{"formula": "Ir2ZnAl", "sg": "P4/mmm", "xc": "SevenNet-0 (machine-learned potential)", "lowest zone-center optical phonon frequency (negative if imaginary) [cm-1]": 77.59}
{"formula": "Ta5W", "sg": "P-3m1", "case": "at 16 GPa", "xc": "PBEsol", "lowest zone-center optical phonon frequency (negative if imaginary) [cm-1]": 113.9}
{"formula": "Cd4O3S", "sg": "I-42m", "case": "at 12 GPa", "xc": "r2SCAN", "lowest zone-center optical phonon frequency (negative if imaginary) [cm-1]": 77.77}
{"formula": "Cd2SnO4", "sg": "Pbam", "case": "+3.6% shear strain between [001] and [010]", "xc": "r2SCAN", "lowest zone-center optical phonon frequency (negative if imaginary) [cm-1]": 76.30}